Computed values

beta-Si3N4 (space group P63/m), Sb on N's site, on the N site with 3 Si neighbours at a mean 1.74 Å, net spin 1 μB at charge -3 and 0 μB at charge -4
functional: r2SCAN meta-GGA
remark: it has rearranged away from the named sites; one charge is never the lowest (negative U); an unsure charge correction; such values missed their lab check
relaxation energy (charge -3, from the geometry of charge -4): 0.80 eV
Huang Rhys factor (charge -3, from the geometry of charge -4): 35
effective phonon energy (charge -3, along the -3/-4 configuration coordinate): 18 meV
relaxation energy (charge -4, from the geometry of charge -3): 0.85 eV
Huang Rhys factor (charge -4, from the geometry of charge -3): 31
effective phonon energy (charge -4, along the -3/-4 configuration coordinate): 21 meV